compound  symmetry  theory  remark  result  observed
Si12C13P  I-4  DFT (r2SCAN)  -  E_form -0.23 eV per atom  -
Sn5W2S13  P312  HSE06+D3  -  mean atomic volume 21.8 Å3/atom  -
AlBS3(110)  Cc  r²SCAN+rVV10  may be polar  surface energy per unit area 0.50 J m⁻²  -
GaAlF6  R-3  DFT (r2SCAN)  -  mass density 3.94 g/cm3; energy above the convex hull of competing phases 4 meV per atom; E_coh 4.84 eV per atom  -
Mg2Zr2(TeO6)(BO3)2(10-3)  C2  DFT (r2SCAN)  -  ionisation energy 6.88 eV  -
kesterite Ag2CdSnS4  -  r²SCAN+rVV10  -  mass density 4.93 g/cm3; energy above the convex hull of competing phases 7 meV per atom; E_coh 3.37 eV per atom  Ag2CdSnS4 (orthorhombic, Cmc21): density = 4.9521 g/cm³ (X-ray density)
Ta5Re4Ni  P4/m  DFT (r2SCAN)  -  maximum local magnetic moment 0.71 μ_B; saturation magnetisation μ_0M_s 0.00 T; abs(P(EF)) 0.00 %; E(lowest non-FM order) − E(FM) -12 meV per magnetic atom  -
Sr2AlRhO6  Fm-3m  r²SCAN, for the best-conducting or the mean polarisation  -  energy of the first plasmon for the polarisation of highest conductivity or averaged over polarisations 1.35 eV  -